## BiLuBa2O6 (C2/m, monoclinic), germanium incorporated on the bismuth sublattice (GeBi), 1 in 4
r2SCAN+D3(BJ) results
remark: doubtful: it includes the strain energy of another functional's geometry
energy of substitution: -0.4 eV

## L12 Ni3Ge, beryllium incorporated on the nickel sublattice (BeNi), 1 in 24
MS1 results
remark: doubtful: it includes the strain energy of another functional's geometry
energy of substitution: -0.2 eV